DFT results

Si dangling bond back-bonded to three Si atoms near the HfO2/Si(001) interface, 0.6 Å into the Si from interface 1, the upper (001) face of Si against HfO2, total charge -1, reaction: Si-H + H in a bond of the channel → bare Si + H2 | HSE06 (remark: one path at one site in one model; this method missed its lab check) | energy of the initial state relative to the neutral dangling bond alone, H2 in the gas and an electron at the conduction edge of Si: 0.12 eV | energy of the transition state relative to the neutral dangling bond alone, H2 in the gas and an electron at the conduction edge of Si: 0.99 eV